First-principles data

Task: estimate the DFT-PBE result for AsIn₂Sb (#115) (at p = 4 GPa).
Answer: mean atomic volume 30.5 Å3/atom

Task: estimate the MACE-MPA-0 (machine-learned potential) result for HfN₂W (#164).
Answer: mean atomic volume 11.0 Å3/atom

Q: What does DFT-PBEsol give for GePb (#186)?
A: The mean atomic volume is 31.5 Å3/atom.

Task: estimate the DFT-PBEsol result for zinc-blende GeSi.
Answer: mean atomic volume 21.5 Å3/atom

Q: What does DFT-PBE give for Li2SnF6 (P-31m) (+1% uniaxial strain along [11-20])?
A: The mean atomic volume is 11.4 Å3/atom.

Q: What does PET-OMat-S+D3(BJ) (machine-learned potential) give for Hf₂S₆Zr (#12) (-4.5% (001) biaxial strain)?
A: The mean atomic volume is 20.4 Å3/atom.

Q: What does DFT-PBE give for N₄Si₂Ti (#122)?
A: The mean atomic volume is 10.7 Å3/atom.

Task: estimate the DFT-PBE result for GeNiPtSi (#31).
Answer: mean atomic volume 14.6 Å3/atom